Relaxed structures from a DFT study of P on In's site near the interface of Al2O3 on In-terminated InP(001)

They can include metastable forms and reference structures, such as a clean host or a free molecule. Learned potentials proposed many of the starting structures, and made any amorphous part.

A periodic cell (Al58H2In55O98P49, charge +1, net moment 1 μB), relaxed in r2SCAN:
262
Lattice="11.8136 0 0 0 11.8136 0 0.3338 0.4991 31.6408" pbc="T T T"
In 6.515 5.675 0.036
In 0.511 0.114 0.097
O 7.907 10.849 0.11
In 9.03 3.029 0.185
In 2.794 3.281 0.22
In 11.534 6.294 0.201
In 6.079 0.053 0.405
In 8.943 9.229 0.912
In 2.958 9.108 1.053
P 4.524 4.767 1.52
P 7.405 1.793 1.695
P 10.295 4.661 1.706
P 1.54 1.731 1.819
P 7.317 7.504 1.758
P 1.362 7.433 1.857
P 10.642 10.802 1.859
P 4.564 10.69 2.041
In 5.893 3.308 3.127
In 8.963 0.34 3.188
In 11.832 3.224 3.182
In 3.078 6.094 3.198
In 8.85 6.128 3.247
In 5.984 9.027 3.35
In 0.048 9.146 3.311
In 2.974 0.371 3.382
P 4.523 1.844 4.725
P 10.349 1.828 4.726
P 1.535 4.676 4.66
P 7.36 4.695 4.718
P 4.407 7.637 4.75
P 10.343 7.639 4.695
P 7.493 10.623 4.656
P 1.535 10.616 4.779
In 5.993 0.294 6.123
In 0.066 6.191 6.122
In 11.823 0.318 6.167
In 2.987 3.259 6.188
In 8.867 3.268 6.196
In 5.93 6.198 6.198
In 2.992 9.157 6.24
In 8.914 9.158 6.173
P 1.489 1.801 7.643
P 10.37 4.767 7.62
P 7.395 7.724 7.639
P 4.484 10.682 7.626
P 10.35 10.66 7.649
P 7.402 1.78 7.655
P 4.43 4.751 7.663
P 1.478 7.681 7.654
In 2.986 0.335 9.086
In 8.882 0.323 9.127
In 5.914 3.272 9.097
In 11.83 3.297 9.101
In 2.965 6.23 9.123
In 8.9 6.255 9.078
In 5.933 9.218 9.112
In 11.817 9.179 9.102
P 7.379 4.801 10.522
P 1.466 10.7 10.537
P 4.43 1.824 10.585
P 10.336 1.848 10.578
P 1.474 4.781 10.603
P 4.429 7.744 10.562
P 10.345 7.718 10.592
P 7.38 10.696 10.611
In 11.819 0.365 12.02
In 2.954 3.301 12.044
In 8.837 3.352 11.999
In 5.939 6.294 12.006
In 2.914 9.213 11.985
In 8.848 9.189 12.042
In 5.928 0.407 12.073
In 11.829 6.267 12.081
P 4.423 10.658 13.435
P 1.456 1.854 13.534
P 7.402 1.927 13.536
P 4.444 4.827 13.47
P 10.291 4.802 13.517
P 7.395 7.713 13.543
P 1.44 7.826 13.544
P 10.297 10.726 13.46
In 2.972 6.312 14.902
In 5.981 9.318 14.947
In 2.873 12.018 14.855
In 8.79 0.305 14.967
In 11.66 3.251 14.978
In 5.974 3.482 14.975
In 11.644 9.232 14.996
In 8.95 6.343 15.055
P 4.267 1.946 16.249
P 1.189 5.048 16.253
P 4.511 7.719 16.403
P 1.336 10.784 16.412
P 7.025 11.073 16.396
P 10.384 1.66 16.578
P 7.513 4.829 16.591
P 10.28 7.848 16.641
In 2.498 3.339 17.329
In 2.7 9.006 17.513
In 8.568 9.5 17.505
In 8.602 2.876 17.896
In 6.303 6.661 17.885
O 6.638 1.978 18.121
In 0.328 0.489 18.227
P 5.162 2.208 18.186
In 11.73 6.114 18.27
O 4.789 3.748 18.427
O 1.325 7.702 18.431
O 7.203 8.326 18.592
O 1.509 2.174 18.768
O 4.414 1.49 19.322
O 2.344 9.978 19.383
O 8.471 10.38 19.513
H 8.773 2.163 19.553
O 3.48 5.886 19.695
Al 4.834 4.865 19.832
O 6.199 5.965 19.904
Al 1.052 8.626 19.884
O 0.767 4.674 19.977
Al 6.975 9.35 20.028
O 11.21 9.287 20.054
O 11.538 11.764 20.116
O 5.271 9.757 20.201
Al 1.187 3.004 20.287
Al 10.036 10.669 20.37
Al 3.618 9.856 20.599
O 12.003 7.201 20.904
Al 4.518 2.196 20.973
O 6.436 1.96 21.082
O 11.498 2.485 21.06
Al 8.128 1.383 21.163
Al 3.19 6.7 21.158
O 2.529 8.34 21.161
O 2.739 2.961 21.284
O 5.092 3.892 21.261
O 9.628 0.465 21.42
Al 0.485 5.592 21.417
O 7.228 8.213 21.44
Al 6.276 6.698 21.55
Al 10.892 8.436 21.662
Al 11.424 0.785 21.828
O 8.618 3.064 21.827
O 9.53 9.707 21.823
Al 6.806 3.586 22.104
O 4.365 0.964 22.246
Al 10.355 3.279 22.208
O 2.149 5.648 22.201
O 4.607 6.838 22.185
O 3.083 10.526 22.175
O 7.422 11.771 22.159
O 10.954 4.947 22.399
O 1.288 0.892 22.548
O 6.965 5.366 22.53
Al 2.875 4.049 22.724
O 9.822 7.404 22.682
Al 6.044 0.838 22.8
Al 8.407 8.562 22.785
O 0.333 9.09 22.765
Al 2.109 9.161 22.815
Al 2.884 12.099 22.992
Al 9.037 11.34 23.068
O 10.909 11.458 23.331
O 11.003 2.26 23.49
O 6.489 2.518 23.5
Al 10.236 6.025 23.692
O 1.504 3.679 23.82
O 4.176 4.619 23.757
Al 3.797 6.456 23.95
O 2.855 7.989 23.898
Al 1.019 1.955 24.012
O 8.518 9.9 24.026
O 8.816 1.026 24.147
O 7.551 7.609 24.078
Al 11.789 10.209 24.144
Al 7.268 5.894 24.234
O 1.77 10.219 24.428
O 2.825 1.228 24.506
O 8.952 5.108 24.451
O 6.153 12.111 24.563
O 11.703 6.335 24.653
Al 7.303 1.64 24.791
O 5.242 6.658 24.931
Al 1.108 5.044 24.969
Al 10.269 1.529 25.117
O 12.063 1.299 25.443
Al 4.996 4.59 25.399
O 6.767 4.652 25.384
O 2.639 5.765 25.388
Al 8.123 8.841 25.398
Al 2.388 8.853 25.394
O 10.962 9.479 25.504
O 6.301 9.439 25.622
O 9.407 7.49 25.808
Al 8.491 4.032 25.916
O 10.182 3.219 25.998
Al 11.331 7.703 25.976
Al 3.692 1.364 26.073
O 4.572 2.957 26.114
Al 5.379 8.021 26.107
Al 6.054 11.133 26.055
O 7.781 2.404 26.245
O 0.999 4.197 26.518
O 1.218 8.195 26.494
O 3.72 8.597 26.481
O 9.703 12.184 26.496
O 4.541 11.744 26.7
Al 0.743 0.884 27.048
O 8.544 9.625 26.98
Al 10.22 10.443 26.967
O 4.495 5.272 27.08
Al 2.618 4.977 27.201
O 2.382 1.383 27.302
Al 11.361 3.501 27.296
O 11.067 6.434 27.253
Al 9.303 6.549 27.299
O 6.544 7.351 27.297
O 12.053 11.086 27.296
O 6.913 11.987 27.392
O 8.625 4.95 27.455
Al 8.398 1.193 27.595
Al 4.825 3.571 27.9
Al 2.585 7.971 27.88
O 11.512 1.902 28.072
O 1.912 6.304 28.163
Al 7.626 8.761 28.334
O 3.084 3.699 28.404
Al 5.546 6.246 28.357
O 10.789 9.349 28.463
Al 5.377 12.067 28.524
O 4.89 1.977 28.579
Al 12.067 6.035 28.619
O 6.159 4.539 28.693
O 4.129 7.433 28.683
O 8.831 7.387 28.719
O 6.056 9.608 28.655
O 8.569 2.583 28.763
Al 0.393 10.285 28.836
Al 3.071 1.843 28.948
Al 7.887 4.163 28.942
O 11.627 4.34 28.869
O 1.986 9.433 28.931
O 9.21 12.02 29.021
O 3.68 11.866 29.318
Al 10.635 1.147 29.453
Al 5.165 8.492 29.645
Al 10.002 8.329 29.726
O 11.465 7.051 29.841
O 8.45 9.464 29.826
O 11.769 11.638 29.941
O 6.173 7.057 29.961
Al 3.022 10.448 30.011
Al 8.034 11.144 30.01
O 6.442 11.968 30.004
O 1.738 2.078 30.144
Al 0.571 3.419 30.212
O 8.154 4.78 30.623
O 10.912 2.41 30.76
O 4.179 9.341 30.773
H 4.305 2.909 30.893
O 1.3 4.69 31.187
O 10.405 8.43 31.463
O 2.124 10.829 31.459

A periodic cell (Al58H2In55O98P49, charge +2), relaxed in HSE06:
262
Lattice="11.8136 0 0 0 11.8136 0 0.3338 0.4991 31.6408" pbc="T T T"
In 6.479 5.665 0.047
In 0.505 0.09 0.103
O 7.903 10.813 0.108
In 9.012 3.033 0.2
In 2.77 3.292 0.24
In 11.506 6.311 0.218
In 6.097 0.018 0.432
In 8.943 9.214 0.929
In 2.949 9.096 1.036
P 4.521 4.742 1.55
P 7.412 1.77 1.712
P 10.297 4.652 1.715
P 1.536 1.712 1.819
P 7.323 7.482 1.772
P 1.363 7.428 1.869
P 10.639 10.781 1.879
P 4.561 10.66 2.046
In 5.901 3.283 3.143
In 8.971 0.327 3.21
In 11.837 3.21 3.185
In 3.076 6.085 3.21
In 8.855 6.111 3.26
In 0.053 9.132 3.33
In 2.982 0.358 3.38
In 5.987 9.009 3.356
P 4.526 1.823 4.735
P 10.359 1.817 4.737
P 1.536 4.663 4.669
P 7.367 4.679 4.726
P 10.349 7.623 4.71
P 7.492 10.608 4.67
P 4.414 7.623 4.76
P 1.545 10.607 4.785
In 5.999 0.282 6.135
In 0.073 6.177 6.135
In 11.837 0.307 6.169
In 2.995 3.249 6.189
In 8.877 3.26 6.199
In 5.941 6.185 6.2
In 8.922 9.146 6.178
In 3.004 9.15 6.24
P 1.502 1.788 7.649
P 10.377 4.75 7.636
P 7.407 7.708 7.646
P 4.493 10.67 7.641
P 7.415 1.773 7.662
P 4.443 4.739 7.666
P 1.494 7.674 7.657
P 10.366 10.649 7.652
In 2.996 0.327 9.091
In 8.903 0.32 9.118
In 5.928 3.267 9.097
In 11.84 3.275 9.101
In 2.986 6.227 9.116
In 8.914 6.249 9.083
In 5.952 9.207 9.112
In 11.838 9.174 9.1
P 7.4 4.787 10.534
P 4.437 1.824 10.59
P 10.373 1.809 10.6
P 1.477 4.782 10.586
P 4.452 7.733 10.572
P 10.361 7.722 10.594
P 1.487 10.687 10.556
P 7.401 10.697 10.602
In 5.946 0.403 12.05
In 2.949 3.31 12.017
In 8.868 3.328 11.982
In 5.974 6.292 12.007
In 2.947 9.207 11.989
In 8.886 9.219 12.03
In 11.843 0.322 12.06
In 11.848 6.266 12.062
P 4.427 4.84 13.445
P 4.453 10.661 13.444
P 7.434 1.9 13.516
P 10.32 4.794 13.499
P 1.453 7.821 13.549
P 7.433 7.752 13.522
P 10.332 10.684 13.54
P 1.482 1.862 13.552
In 2.889 12.011 14.845
In 5.968 3.466 14.877
In 3.024 6.365 14.89
In 6.029 9.338 14.944
In 8.815 0.32 14.994
In 11.629 3.213 14.964
In 8.97 6.35 14.99
In 11.7 9.181 15.068
P 1.319 4.927 16.214
P 4.482 1.841 16.273
P 7.401 4.938 16.406
P 4.501 7.8 16.409
P 1.313 10.86 16.438
P 7.144 10.999 16.446
P 10.296 1.756 16.617
P 10.368 7.676 16.726
In 2.652 3.196 17.252
In 2.781 9.185 17.536
In 8.655 9.393 17.556
In 8.672 3.297 17.829
In 6.266 6.679 17.853
In 0.233 0.597 18.215
P 5.323 2.268 18.218
In 0.326 6.144 18.164
O 6.815 2.165 18.277
O 4.82 3.777 18.385
O 1.437 7.821 18.442
O 7.229 8.281 18.6
O 1.516 2.222 18.719
O 4.526 1.528 19.304
H 9.191 3.866 19.369
O 2.387 10.044 19.431
O 8.488 10.327 19.519
O 3.396 5.819 19.707
Al 4.801 4.862 19.818
O 0.62 4.742 19.852
O 6.121 6.005 19.873
Al 1.079 8.708 19.902
Al 6.988 9.311 20.028
O 11.237 9.347 20.077
O 11.485 11.825 20.098
Al 1.175 3.069 20.216
O 5.29 9.733 20.207
Al 10.024 10.69 20.384
Al 3.651 9.852 20.638
O 11.962 7.215 20.815
Al 4.529 2.177 20.974
O 11.519 2.529 21.034
O 6.433 1.876 21.14
O 2.717 3.014 21.233
O 5.137 3.855 21.204
Al 3.139 6.678 21.155
O 2.52 8.34 21.158
O 9.587 0.469 21.412
Al 8.072 1.321 21.449
Al 0.401 5.616 21.367
O 7.217 8.18 21.446
Al 6.242 6.68 21.539
Al 10.883 8.444 21.648
Al 11.405 0.821 21.842
O 8.603 3.028 21.803
O 9.514 9.701 21.828
Al 6.784 3.568 22.099
O 2.052 5.625 22.147
Al 10.345 3.282 22.174
O 4.564 6.801 22.167
O 3.106 10.504 22.211
O 4.32 0.969 22.258
O 7.38 11.693 22.281
O 10.91 4.953 22.373
O 1.277 0.887 22.545
O 6.937 5.345 22.513
Al 2.801 4.053 22.713
O 9.825 7.394 22.666
Al 8.397 8.525 22.791
O 0.332 9.059 22.755
Al 2.104 9.146 22.823
Al 5.978 0.794 22.861
Al 2.853 12.077 23.015
Al 9.048 11.265 23.111
O 10.904 11.423 23.309
O 10.98 2.214 23.431
O 6.497 2.481 23.5
O 4.131 4.604 23.724
Al 10.204 6.024 23.703
O 1.461 3.664 23.82
O 2.837 7.959 23.888
Al 1.004 1.936 24.014
Al 3.783 6.437 23.956
O 8.532 9.839 24.044
O 8.807 1.002 24.126
O 7.539 7.576 24.077
Al 11.777 10.175 24.138
Al 7.235 5.866 24.226
O 8.921 5.088 24.435
O 1.755 10.189 24.418
O 2.793 1.199 24.524
O 6.112 12.104 24.612
O 11.676 6.313 24.654
Al 7.296 1.604 24.804
O 5.231 6.636 24.92
Al 1.083 5.033 24.974
Al 10.24 1.526 25.128
O 12.027 1.299 25.434
Al 4.96 4.568 25.392
O 6.734 4.619 25.363
O 2.624 5.742 25.372
Al 2.371 8.82 25.387
Al 8.107 8.799 25.413
O 10.955 9.459 25.502
O 6.288 9.42 25.627
O 9.397 7.458 25.805
Al 8.469 4.021 25.915
O 10.173 3.222 25.978
Al 11.314 7.686 25.986
Al 3.668 1.345 26.096
O 4.539 2.943 26.109
Al 5.365 8 26.11
Al 6.03 11.105 26.101
O 7.79 2.385 26.232
O 0.978 4.193 26.518
O 1.204 8.173 26.485
O 3.704 8.576 26.463
O 9.673 12.17 26.487
O 4.521 11.731 26.729
Al 0.709 0.884 27.046
O 8.536 9.602 26.974
Al 10.206 10.429 26.966
O 4.47 5.26 27.069
Al 2.594 4.967 27.205
O 2.35 1.366 27.308
Al 11.34 3.502 27.298
O 11.053 6.426 27.265
Al 9.289 6.534 27.308
O 6.532 7.329 27.29
O 12.021 11.087 27.29
O 6.895 11.983 27.411
O 8.602 4.939 27.451
Al 8.384 1.185 27.607
Al 4.795 3.566 27.897
Al 2.57 7.964 27.875
O 11.476 1.899 28.061
O 1.895 6.299 28.159
Al 7.619 8.75 28.336
O 3.058 3.689 28.393
Al 5.529 6.235 28.355
O 10.782 9.342 28.459
O 4.861 1.979 28.58
Al 12.054 6.028 28.633
O 6.051 9.584 28.649
Al 5.362 12.08 28.551
O 6.133 4.532 28.681
O 4.117 7.426 28.662
O 8.819 7.377 28.721
O 8.532 2.58 28.752
Al 0.377 10.287 28.83
Al 7.857 4.153 28.949
O 11.619 4.332 28.869
O 1.972 9.438 28.911
Al 3.042 1.841 28.954
O 9.197 12.025 29.028
O 3.668 11.869 29.331
Al 10.627 1.145 29.46
Al 5.15 8.478 29.635
Al 9.991 8.326 29.724
O 8.445 9.46 29.808
O 11.455 7.042 29.855
O 11.758 11.635 29.94
O 6.14 7.036 29.968
Al 3.008 10.442 30.001
Al 8.023 11.135 30.009
O 6.432 11.961 30.025
O 1.701 2.06 30.137
Al 0.551 3.41 30.223
O 8.113 4.758 30.638
O 10.88 2.417 30.757
O 4.157 9.325 30.756
H 4.249 2.965 30.852
O 1.284 4.672 31.197
O 10.391 8.433 31.457
O 2.112 10.812 31.451

A periodic cell (Al58H2In55O98P49, charge +1, net moment 1 μB), relaxed in HSE06:
262
Lattice="11.8136 0 0 0 11.8136 0 0.3338 0.4991 31.6408" pbc="T T T"
In 6.445 5.697 0.016
In 0.524 0.115 0.077
O 7.884 10.809 0.105
In 8.99 3.044 0.156
In 2.76 3.306 0.238
In 11.492 6.3 0.185
In 6.078 0.008 0.434
In 8.922 9.208 0.913
In 2.939 9.075 0.982
P 4.519 4.737 1.564
P 7.414 1.758 1.701
P 10.285 4.638 1.701
P 1.539 1.703 1.819
P 1.357 7.411 1.847
P 7.313 7.468 1.776
P 10.639 10.761 1.863
P 4.545 10.623 2.04
In 5.893 3.251 3.144
In 8.959 0.289 3.202
In 11.812 3.181 3.183
In 3.052 6.061 3.216
In 8.838 6.074 3.259
In 0.037 9.099 3.32
In 2.964 0.313 3.381
In 5.965 8.972 3.364
P 4.518 1.769 4.741
P 10.351 1.765 4.744
P 1.524 4.615 4.681
P 7.363 4.628 4.741
P 10.344 7.573 4.715
P 7.482 10.56 4.679
P 4.404 7.574 4.779
P 1.534 10.555 4.795
In 5.973 0.21 6.158
In 11.817 0.242 6.188
In 2.977 3.18 6.205
In 8.859 3.187 6.22
In 5.919 6.114 6.221
In 11.862 6.112 6.157
In 8.9 9.078 6.192
In 2.982 9.086 6.263
P 1.492 1.706 7.676
P 7.401 1.686 7.689
P 4.434 4.652 7.695
P 10.365 4.665 7.665
P 1.483 7.595 7.686
P 7.397 7.621 7.672
P 4.482 10.58 7.68
P 10.351 10.567 7.673
In 2.97 0.228 9.134
In 5.912 3.167 9.14
In 11.823 3.18 9.144
In 8.885 6.142 9.123
In 11.812 9.081 9.134
In 8.873 0.213 9.156
In 2.961 6.127 9.153
In 5.925 9.087 9.158
P 4.423 1.716 10.629
P 10.342 1.705 10.631
P 1.466 4.676 10.635
P 7.394 4.666 10.595
P 4.446 7.59 10.632
P 10.354 7.598 10.626
P 1.46 10.577 10.603
P 7.394 10.559 10.649
In 2.909 9.059 12.029
In 11.802 0.222 12.107
In 5.918 0.258 12.084
In 2.936 3.194 12.08
In 8.869 3.213 12.067
In 5.932 6.112 12.102
In 11.817 6.14 12.129
In 8.861 9.047 12.085
P 4.393 10.538 13.453
P 1.414 1.782 13.573
P 7.397 1.766 13.558
P 4.424 4.644 13.587
P 10.33 4.655 13.608
P 7.45 7.534 13.602
P 1.462 7.646 13.61
P 10.319 10.518 13.567
In 5.933 9.115 14.881
In 2.892 12.005 14.853
In 2.935 6.125 15.025
In 8.84 12.031 14.977
In 5.926 3.209 15.063
In 11.736 3.197 15.143
In 11.711 9.029 15.11
In 8.941 6.104 15.165
P 4.391 1.579 16.387
P 4.549 7.586 16.407
P 1.335 10.737 16.389
P 7.129 10.758 16.351
P 10.295 1.605 16.606
P 1.414 4.77 16.567
P 7.387 4.627 16.672
P 10.405 7.517 16.759
In 2.946 9.146 17.437
In 8.69 9.203 17.512
In 2.894 3.093 17.674
In 8.392 2.649 17.942
In 6.241 6.507 17.983
P 5.458 0.51 18.088
In 0.257 0.48 18.162
O 6.703 1.351 18.308
O 1.488 7.979 18.38
In 0.398 6.242 18.483
O 7.25 8.147 18.608
O 1.469 2.038 18.805
O 4.378 3.343 19.117
O 2.661 10.197 19.292
O 4.516 0.619 19.431
O 8.584 10.266 19.367
H 8.809 2.358 19.626
O 3.374 5.995 19.668
Al 1.316 9.038 19.757
O 0.662 4.603 19.906
Al 4.588 4.833 20.001
O 6.063 5.821 19.962
Al 7.096 9.289 19.973
O 11.421 9.361 20.017
O 5.514 9.972 20.109
O 11.475 11.813 20.075
Al 1.1 2.929 20.275
Al 10.077 10.643 20.317
Al 4.004 10.739 20.33
O 11.685 6.945 20.611
Al 4.535 2.282 20.651
O 6.413 2.296 20.901
O 11.384 2.495 21.048
Al 3.076 6.818 21.14
O 2.258 8.339 21.097
Al 8.036 1.527 21.164
O 2.607 2.914 21.223
O 9.507 0.471 21.357
Al 0.426 5.511 21.396
O 7.217 8.165 21.395
Al 6.197 6.705 21.54
Al 10.952 8.349 21.51
O 4.779 3.96 21.559
O 9.548 9.565 21.625
Al 11.349 0.802 21.793
O 8.565 3.119 21.903
O 3.121 10.659 21.963
O 4.358 1.05 22.072
Al 6.677 3.674 22.128
O 2.096 5.642 22.112
O 4.529 6.878 22.131
O 7.299 11.981 22.147
Al 10.294 3.292 22.237
O 10.94 4.919 22.448
O 1.224 0.921 22.517
Al 3.03 4.062 22.584
O 6.893 5.421 22.556
O 9.867 7.394 22.649
Al 2.137 9.252 22.643
Al 8.462 8.543 22.695
O 0.326 9.043 22.682
Al 2.86 0.377 22.87
Al 5.91 0.919 22.881
Al 8.966 11.472 23.028
O 10.848 11.446 23.196
O 10.98 2.285 23.496
O 6.415 2.559 23.493
Al 10.226 6.05 23.698
O 1.588 3.711 23.756
O 4.132 4.721 23.839
O 2.882 8.081 23.775
O 8.517 9.957 23.87
Al 1.013 2.025 23.953
Al 3.804 6.538 23.958
O 7.595 7.678 24.038
Al 11.761 10.201 23.995
O 8.808 1.082 24.153
Al 7.205 5.99 24.252
O 1.759 10.284 24.254
O 2.877 1.238 24.431
O 8.913 5.184 24.463
O 11.709 6.361 24.624
O 6.123 12.187 24.599
Al 7.295 1.712 24.774
Al 1.159 5.09 24.874
O 5.297 6.791 24.867
Al 10.268 1.614 25.131
Al 2.387 8.932 25.254
Al 8.159 8.928 25.305
O 12.076 1.371 25.406
Al 4.995 4.571 25.385
O 6.747 4.702 25.377
O 2.608 5.92 25.373
O 10.976 9.552 25.425
O 6.344 9.532 25.591
O 9.44 7.567 25.758
Al 8.486 4.107 25.908
Al 11.354 7.756 25.905
Al 3.693 1.385 26.031
O 10.187 3.296 25.993
O 4.587 2.963 26.111
Al 5.397 8.126 26.061
Al 6.067 11.197 26.094
O 7.798 2.47 26.215
O 1.021 4.266 26.447
O 1.235 8.294 26.394
O 3.721 8.71 26.36
O 9.716 0.449 26.498
O 4.556 11.806 26.73
O 8.577 9.706 26.897
Al 10.256 10.502 26.901
Al 0.746 0.95 27.006
O 4.485 5.314 27.014
Al 2.604 5.068 27.146
O 11.083 6.522 27.221
Al 9.32 6.627 27.247
O 6.555 7.425 27.249
O 2.389 1.424 27.265
Al 11.404 3.577 27.253
O 12.05 11.156 27.257
O 8.621 5.038 27.438
O 6.922 12.07 27.414
Al 8.407 1.277 27.595
Al 2.591 8.066 27.757
Al 4.8 3.631 27.881
O 11.534 1.975 28.042
O 1.92 6.405 28.11
Al 5.544 6.312 28.28
Al 7.657 8.844 28.258
O 3.059 3.771 28.352
O 10.809 9.409 28.424
O 4.149 7.528 28.546
Al 5.376 12.165 28.539
O 4.875 2.064 28.612
O 6.141 4.613 28.642
Al 12.084 6.119 28.579
O 6.087 9.662 28.614
O 8.533 2.673 28.735
O 8.837 7.461 28.664
O 11.676 4.414 28.825
Al 0.406 10.347 28.787
Al 3.054 1.911 28.918
Al 7.864 4.246 28.915
O 2 9.51 28.854
O 9.208 12.129 29.045
O 3.679 11.936 29.315
Al 10.669 1.206 29.423
Al 5.171 8.541 29.568
Al 10.006 8.388 29.681
O 8.476 9.539 29.749
O 11.48 7.102 29.826
O 6.109 7.077 29.941
O 11.79 11.691 29.911
Al 3.027 10.495 29.96
Al 8.037 11.201 29.99
O 6.437 12.017 30.022
O 1.727 2.128 30.121
Al 0.568 3.474 30.185
O 8.103 4.812 30.626
O 10.897 2.48 30.72
O 4.173 9.367 30.707
H 4.263 3.019 30.853
O 1.281 4.713 31.208
O 10.354 8.425 31.434
O 2.122 10.829 31.42
